amorphous In-Ga mixed oxide with a molar In-to-Ga ratio of 1:5, O atom (bonded to 1 In and 2 Ga; 2.31 Å from the defect) at interstitial H (charge -1; as a hydroxyl; nearest metals Ga at 2.5 Å, In at 2.7 Å, Ga at 2.7 Å, Ga at 2.9 Å and Ga at 2.9 Å) | HSE06 on r2SCAN geometries (remark: such values missed their lab check; a learned potential made the glass; metals trap two of the electrons, and in HSE06 such forms are almost never as stable as charge +1) | quadrupole coupling C_Q of ¹⁷O: 5.50 MHz
amorphous In-Ga-Zn oxide (In:Ga:Zn = 1:3:2), O atom (bonded to 1 In and 2 Zn; 3.12 Å from the defect) at an O vacancy with one H 2.2 Å away (charge -1; as H on metal; the missing O was bonded to 3 Ga; the metals nearest to the vacant site are Ga at 1.6 Å, Ga at 1.6 Å, Ga at 2.5 Å, Ga at 3.2 Å and Ga at 3.3 Å) | r2SCAN (remark: such values missed their lab check; a learned potential made the glass; metals trap two of the electrons, and in HSE06 such forms are almost never as stable as charge +1) | quadrupole coupling C_Q of ¹⁷O: 3.54 MHz | field-gradient asymmetry η: 0.24
amorphous multicomponent oxide with In, Ga and Zn cations in a mole ratio of 2:1:2, O atom (bonded to 1 In, 2 Ga and 1 Zn; 2.97 Å from the defect) at an O vacancy holding two H (charge 0; as two H on metals; the missing O was bonded to 1 In, 1 Ga and 1 Zn; nearest metals Ga at 1.7 Å, Zn at 2.1 Å, In at 2.2 Å, Zn at 3.4 Å and Ga at 3.5 Å) | LAK on r2SCAN geometries (remark: such values missed their lab check; a learned potential made the glass) | quadrupole coupling C_Q of ¹⁷O: -2.31 MHz
amorphous multicomponent oxide with In, Ga and Zn cations in a mole ratio of 5:1:3, O atom (bonded to 2 In and 2 Zn; 2.40 Å from the defect) at an O vacancy (charge +2; the missing O was bonded to 3 In and 1 Zn; nearest metals Zn at 2.2 Å, In at 2.4 Å, In at 2.5 Å, In at 2.6 Å and In at 3.0 Å) | r2SCAN (remark: such values missed their lab check; a learned potential made the glass) | quadrupole coupling C_Q of ¹⁷O: -1.81 MHz | field-gradient asymmetry η: 0.32
amorphous multicomponent oxide with In, Ga and Zn cations in a mole ratio of 3:1:2, O atom (bonded to 2 In and 2 Zn; 2.72 Å from the defect) at an O vacancy holding one H (charge -1; as H on metal; the missing O was bonded to 3 In and 1 Ga; nearest metals In at 2.0 Å, Ga at 2.1 Å, In at 2.2 Å, In at 2.2 Å and Zn at 3.3 Å) | r2SCAN (remark: such values missed their lab check; a learned potential made the glass; it may ionize in a larger cell; metals trap two of the electrons, and in HSE06 such forms are almost never as stable as charge +1) | quadrupole coupling C_Q of ¹⁷O: 2.40 MHz | field-gradient asymmetry η: 0.33
amorphous multicomponent oxide with In, Ga and Zn cations in a mole ratio of 1:4:1, O atom (bonded to 2 Ga and 2 Zn; to 3 Ga and 1 Zn without the defect; 2.79 Å from the defect) at interstitial H (charge -1; as a hydroxyl; nearest metals Zn at 2.4 Å, Ga at 2.5 Å, In at 2.6 Å, Zn at 2.7 Å and Zn at 2.7 Å) | HSE06 on r2SCAN geometries (remark: such values missed their lab check; a learned potential made the glass; it may ionize in a larger cell; metals trap two of the electrons, and in HSE06 such forms are almost never as stable as charge +1) | quadrupole coupling C_Q of ¹⁷O: -4.48 MHz
amorphous In-Zn oxide (In:Zn = 1:3), O atom (bonded to 2 In and 1 Zn at 1.95 to 2.13 Å), defect-free, quenched sample 6 | LAK on r2SCAN geometries (remark: such values missed their lab check; a learned potential made the glass) | quadrupole coupling C_Q of ¹⁷O: 3.63 MHz
Ga₂O₃ in the amorphous phase, O atom (bonded to 4 Ga; 3.75 Å from the defect) at an O vacancy (charge 0; the missing O was bonded to 3 Ga; nearest metals Ga at 1.6 Å, Ga at 1.7 Å, Ga at 1.8 Å, Ga at 3.2 Å and Ga at 3.4 Å) | LAK on r2SCAN geometries (remark: such values missed their lab check; a learned potential made the glass) | quadrupole coupling C_Q of ¹⁷O: 2.40 MHz
amorphous In-Ga mixed oxide with a molar In-to-Ga ratio of 1:2, O atom (bonded to 1 In and 2 Ga; 2.48 Å from the defect) at an O vacancy with two H 3.5 and 4.1 Å away (charge 0; as two H on metals; the missing O was bonded to 1 In and 2 Ga; the metals nearest to the vacant site are Ga at 2.0 Å, In at 2.0 Å, Ga at 2.3 Å, In at 3.0 Å and In at 3.5 Å) | r2SCAN (remark: such values missed their lab check; a learned potential made the glass) | quadrupole coupling C_Q of ¹⁷O: 5.17 MHz | field-gradient asymmetry η: 0.57
amorphous In-Ga mixed oxide with a molar In-to-Ga ratio of 2:1, O atom (of a hydroxyl; neighbours Ga at 1.90 Å (which has 5 O), In at 2.19 Å (5 O); H at 0.981 Å; 0.98 Å from the defect) at interstitial H (charge -1; as a hydroxyl; nearest metals Ga at 2.3 Å, Ga at 2.4 Å, In at 2.6 Å, In at 2.8 Å and Ga at 3.0 Å) | HSE06 on r2SCAN geometries (remark: such values missed their lab check; a learned potential made the glass; it may ionize in a larger cell; metals trap two of the electrons, and in HSE06 such forms are almost never as stable as charge +1; includes a lasting rearrangement of the glass) | quadrupole coupling C_Q of ¹⁷O: -5.48 MHz | field-gradient asymmetry η: 0.83
amorphous In-Zn oxide (In:Zn = 2:1), O atom (bonded to 2 In and 1 Zn; 2.89 Å from the defect) at an O vacancy holding one H (charge +1; as H on metal; the missing O was bonded to 4 In; nearest metals In at 1.9 Å, In at 2.4 Å, In at 2.4 Å, In at 2.8 Å and Zn at 3.5 Å) | r2SCAN (remark: such values missed their lab check; a learned potential made the glass) | quadrupole coupling C_Q of ¹⁷O: 5.36 MHz | field-gradient asymmetry η: 0.64
amorphous multicomponent oxide with In, Ga and Zn cations in a mole ratio of 2:3:1, O atom (bonded to 2 In and 1 Ga; 2.88 Å from the defect) at interstitial H (charge -1; as H on metal; nearest metals In at 1.8 Å, In at 2.1 Å, Ga at 2.7 Å, Ga at 2.8 Å and In at 3.2 Å) | r2SCAN (remark: such values missed their lab check; a learned potential made the glass; the structure isn't a minimum in HSE06; usually not the lowest form at this charge; includes a lasting rearrangement of the glass) | quadrupole coupling C_Q of ¹⁷O: 4.88 MHz | field-gradient asymmetry η: 0.32
amorphous In-Ga-Zn oxide (In:Ga:Zn = 1:2:1), O atom (bonded to 2 Ga and 1 Zn; 2.63 Å from the defect) at an O vacancy holding two H (charge 0; as two H on metals; the missing O was bonded to 2 Ga and 1 Zn; nearest metals Ga at 1.7 Å, Zn at 2.6 Å, Ga at 2.6 Å, Ga at 3.1 Å and Ga at 3.1 Å) | r2SCAN (remark: such values missed their lab check; a learned potential made the glass; includes a lasting rearrangement of the glass) | quadrupole coupling C_Q of ¹⁷O: 5.65 MHz | field-gradient asymmetry η: 0.35
amorphous In-Zn oxide (In:Zn = 1:2), O atom (bonded to 2 In and 2 Zn at 1.91 to 2.19 Å), defect-free, quenched sample 3 | LAK on r2SCAN geometries (remark: such values missed their lab check; a learned potential made the glass) | quadrupole coupling C_Q of ¹⁷O: 2.39 MHz
amorphous multicomponent oxide with In, Ga and Zn cations in a mole ratio of 3:1:1, O atom (bonded to 2 In and 1 Zn at 1.88 to 2.08 Å), quenched, defect-free, sample ID 5 | LAK on r2SCAN geometries (remark: such values missed their lab check; a learned potential made the glass) | quadrupole coupling C_Q of ¹⁷O: 4.95 MHz
amorphous Ga-Zn oxide (Ga:Zn = 2:1), O atom (bonded to 1 Ga and 2 Zn; to 1 Ga and 3 Zn without the defect; 3.05 Å from the defect) at an O vacancy holding one H (charge -1; as H on metal; the missing O was bonded to 2 Ga and 2 Zn; nearest metals Ga at 1.6 Å, Ga at 2.1 Å, Zn at 2.4 Å, Zn at 3.3 Å and Zn at 3.4 Å) | r2SCAN (remark: such values missed their lab check; a learned potential made the glass; metals trap two of the electrons; includes a lasting rearrangement of the glass) | quadrupole coupling C_Q of ¹⁷O: 4.08 MHz | field-gradient asymmetry η: 0.55
amorphous multicomponent oxide with In, Ga and Zn cations in a mole ratio of 3:2:1, O atom (bonded to 2 In, 1 Ga and 1 Zn; 3.44 Å from the defect) at interstitial H (charge -1; as H on metal; nearest metals In at 1.8 Å, Ga at 1.9 Å, Ga at 2.3 Å, In at 2.6 Å and Ga at 3.7 Å) | HSE06 on r2SCAN geometries (remark: such values missed their lab check; a learned potential made the glass; usually not the lowest form at this charge; includes a lasting rearrangement of the glass; the sign means little, as η is near 1) | quadrupole coupling C_Q of ¹⁷O: 3.45 MHz
amorphous multicomponent oxide with In, Ga and Zn cations in a mole ratio of 4:1:1, O atom (bonded to 2 In and 1 Ga; 3.69 Å from the defect) at interstitial H (charge -1; as a hydroxyl; nearest metals Zn at 2.5 Å, In at 2.5 Å, In at 2.7 Å, In at 2.8 Å and In at 3.0 Å) | LAK on r2SCAN geometries (remark: such values missed their lab check; a learned potential made the glass; metals trap two of the electrons, and in HSE06 such forms are almost never as stable as charge +1; includes a lasting rearrangement of the glass) | quadrupole coupling C_Q of ¹⁷O: 2.90 MHz
amorphous Ga-Zn mixed oxide with a molar Ga-to-Zn ratio of 1:1, O atom (bonded to 2 Ga and 1 Zn; 3.84 Å from the defect) at an O vacancy holding one H (charge -1; as H on metal; the missing O was bonded to 2 Ga and 1 Zn; nearest metals Ga at 1.2 Å, Ga at 1.7 Å, Zn at 2.7 Å, Ga at 3.5 Å and Zn at 3.6 Å) | LAK on r2SCAN geometries (remark: such values missed their lab check; a learned potential made the glass; metals trap two of the electrons) | quadrupole coupling C_Q of ¹⁷O: 4.98 MHz
amorphous Ga-Zn mixed oxide with a molar Ga-to-Zn ratio of 1:5, O atom (bonded to 2 Ga and 2 Zn; 3.73 Å from the defect) at an O vacancy holding one H (charge +1; as H on metal; the missing O was bonded to 1 Ga and 3 Zn; nearest metals Zn at 1.9 Å, Ga at 2.0 Å, Zn at 2.0 Å, Zn at 2.4 Å and Zn at 3.1 Å) | HSE06 on r2SCAN geometries (remark: such values missed their lab check; a learned potential made the glass) | quadrupole coupling C_Q of ¹⁷O: 4.29 MHz
In₂O₃ in the amorphous phase, O atom (bonded to 4 In at 2.13 to 2.29 Å) (the higher in coupling of 2 such), quenched, defect-free, sample ID 7 | LAK on r2SCAN geometries (remark: such values missed their lab check; a learned potential made the glass; the sign means little, as η is near 1) | quadrupole coupling C_Q of ¹⁷O: 1.97 MHz
InGaZnO₄ in the amorphous phase, O atom (bonded to 1 In, 1 Ga and 2 Zn; 3.38 Å from the defect) at an O vacancy with one H 2.4 Å away (charge -1; as H on metal; the missing O was bonded to 3 In and 1 Ga; the metals nearest to the vacant site are Ga at 1.4 Å, In at 1.9 Å, In at 2.1 Å, In at 2.5 Å and Ga at 3.4 Å) | r2SCAN (remark: such values missed their lab check; a learned potential made the glass; it may ionize in a larger cell; metals trap two of the electrons, and in HSE06 such forms are almost never as stable as charge +1) | quadrupole coupling C_Q of ¹⁷O: 2.79 MHz | field-gradient asymmetry η: 0.83
amorphous Ga-Zn oxide (Ga:Zn = 1:2), O atom (bonded to 1 Ga and 3 Zn at 1.89 to 2.09 Å) (the highest in coupling of 3 such), defect-free, quenched sample 5 | r2SCAN with semicore states (remark: such values missed their lab check; a learned potential made the glass) | quadrupole coupling C_Q of ¹⁷O: 3.15 MHz
amorphous multicomponent oxide with In, Ga and Zn cations in a mole ratio of 10:1:1, O atom (bonded to 4 In; 3.23 Å from the defect) at an O vacancy (charge +2; the missing O was bonded to 3 In and 1 Ga; nearest metals Ga at 2.0 Å, In at 2.3 Å, In at 2.4 Å, In at 2.9 Å and In at 3.5 Å) | HSE06 on r2SCAN geometries (remark: such values missed their lab check; a learned potential made the glass; includes a lasting rearrangement of the glass) | quadrupole coupling C_Q of ¹⁷O: 2.63 MHz